DFT results

4H-SiC, P$_\text{Si}$–N$_\text{i}$ pair, 4H polytype, charge +1, spin 1/2, on the quasi-cubic site of Si, about C1 symmetry / r2SCAN on HSE06 geometries / N↑ − N↓ summed over all C atoms: 0.82 electrons / N↑ − N↓ summed over all N atoms: 0.07 electrons / N↑ − N↓ summed over all P atoms: 0.01 electrons / N↑ − N↓ summed over all Si atoms: 0.10 electrons
beta-Si$_{3}$N$_{4}$, C$_\text{N}$–Ge$_\text{Si}$ pair, charge 0, spin 1/2, on the N site with 3 Si at a mean 1.73 Å, about Cs symmetry / DD-PBE0 on HSE06 geometries / N↑ − N↓ summed over all C atoms: 0.74 electrons / N↑ − N↓ summed over all Ge atoms: 0.01 electrons / N↑ − N↓ summed over all N atoms: 0.21 electrons / N↑ − N↓ summed over all Si atoms: 0.04 electrons
α-quartz SiO$_{2}$ (P3$_{2}$21), C$_\text{Si}$–P$_\text{Si}$ pair, charge 0, spin 1/2, about C1 symmetry / r2SCAN on HSE06 geometries (remark: this charge is never the stable one) / N↑ − N↓ summed over all C atoms: 0.66 electrons / N↑ − N↓ summed over all O atoms: 0.31 electrons / N↑ − N↓ summed over all P atoms: 0.00 electrons / N↑ − N↓ summed over all Si atoms: 0.03 electrons
wurtzite ZnO, point defect C$_\text{O}$, charge 0, spin 1, about C1 symmetry / r2SCAN on HSE06 geometries / N↑ − N↓ summed over all C atoms: 1.20 electrons / N↑ − N↓ summed over all O atoms: 0.39 electrons / N↑ − N↓ summed over all Zn atoms: 0.41 electrons
monoclinic HfO$_{2}$ (P2$_{1}$/c), C$_\text{O}$–F$_\text{O}$ pair, charge 0, spin 1/2, on the O site with 4 Hf at a mean 2.20 Å and the O site with 3 Hf at a mean 2.08 Å, about C1 symmetry / r2SCAN on HSE06 geometries (remark: this charge is never the stable one) / N↑ − N↓ summed over all C atoms: 0.67 electrons / N↑ − N↓ summed over all F atoms: 0.00 electrons / N↑ − N↓ summed over all Hf atoms: 0.13 electrons / N↑ − N↓ summed over all O atoms: 0.20 electrons
diamond cubic Si (Fd$\bar{3}$m), point defect C$_\text{i}$, charge +1, spin 1/2, about C2v symmetry / HSE06 / N↑ − N↓ summed over all C atoms: 0.57 electrons / N↑ − N↓ summed over all Si atoms: 0.43 electrons
diamond (C), point defect F$_\text{C}$, charge -1, spin 1, about C3v symmetry / PBEsol on HSE06 geometries / N↑ − N↓ summed over all C atoms: 1.87 electrons / N↑ − N↓ summed over all F atoms: 0.13 electrons